Simulation summary

Calculations on Zn₄TeSeS₂ (Cm) with revPBE yield an energy of formation of -0.63 eV/atom.
Calculations on PbSi₅N₈ (R-3m) (on the lattice of GeSi5N8) with PBE yield a theoretical band gap of 1.29 eV.
Calculations on TlAuO₂ (P4mm) with r2SCAN yield a theoretical band gap of 0.00 eV.
Calculations on CrWN2 (Pmm2) (+2% uniaxial strain along [010], other dimensions held) with r2SCAN yield a density of states within about 0.2 eV of the Fermi level of 0.663 states/eV per atom, a mean Fermi velocity of 3.198 10⁵ m/s, an energy relative to the unstrained cell of 7.582 meV/atom and a uniaxial stress, positive in tension of 13.35 GPa.